formula  symmetry  system  theory  mean density of states in a window of roughly ±0.2 eV centred on E_F [states/eV per atom]
MoSn5  I4/mcm  (100) surface, 10.7 Å thin film  HSEsol  0.423